Computed values

1. zinc-blende GaAs (space group F-43m), Be on Ga's site next to Se on As's site, charge 0, atom: Be with 3 As at 2.28 Å and 1 Se at 2.39 Å, part of the defect: PBEsol ΔSCF on r²SCAN geometries (remark: such values missed their lab check, which had only other elements; one k-point can split like atoms by about 0.3 eV; less sure, as charge may have moved towards the hole) Be 1s core-level binding energy shift relative to substitutional Be on the Ga site in charge state -1 0.64 eV
2. 4H-carborundum (space group P63mc), Be replacing C, 4H polytype, charge -2, on the C site with 4 Si at 1.89 Å, atom: Be with 4 Si at 1.95 Å, part of the defect: HSE06 ΔSCF on r²SCAN geometries (remark: such values missed their lab check, which had only other elements; metastable, as the same atoms form a lower defect) Be 1s core-level binding energy shift relative to substitutional Be on the Si site in charge state -2 -4.15 eV
3. zinc-blende indium monophosphide, Be-O pair (Be_In–O_P), charge 0, atom: Be with 3 P at 2.14 Å, part of the defect: r²SCAN ΔSCF (remark: such values missed their lab check, which had only other elements; one k-point can split like atoms by about 0.3 eV) Be 1s core-level binding energy shift relative to substitutional Be on the In site in charge state -1 0.56 eV
4. β-Ga2O3 (space group C2/m), Be on Ga's site next to S on O's site, charge -1, on the Ga site with 4 O at 1.84 to 1.87 Å and the O site with 3 Ga at 1.84 to 1.94 Å, atom: Be with 3 O at 1.62 to 1.68 Å and 1 S at 2.13 Å, part of the defect: HSE06 ΔSCF on r²SCAN geometries (remark: such values missed their lab check, which had only other elements) Be 1s core-level binding energy shift relative to substitutional Be on the Ga site in charge state -1 -0.24 eV